Computed values

compound & system & theory & remark & initial-state contribution to the O 1s binding energy shift from the average over O atoms in the defect-free film [eV] & defect-induced initial-state shift in the O 1s binding energy of the same atom [eV] \\
\hline
a-InGaZnO4 cooled at a rate of 3 × 10¹² K/s & O atom (bonded to 1 In, 1 Ga and 2 Zn; 2.50 Å from the defect) at an O vacancy holding one H (charge -1; as H on metal; the missing O was bonded to 2 Ga and 1 Zn; nearest metals Zn at 1.4 Å, Ga at 1.4 Å, Ga at 2.0 Å, Zn at 3.4 Å and Zn at 3.7 Å) & r2SCAN & not checked against measurements; a learned potential made the glass; it may ionize in a larger cell; metals trap two of the electrons, and in HSE06 such forms are almost never as stable as charge +1; without the cell's charged background, about 0.2 eV higher per unit of positive charge; with the core hole its sign may differ & -0.04 & -0.45 \\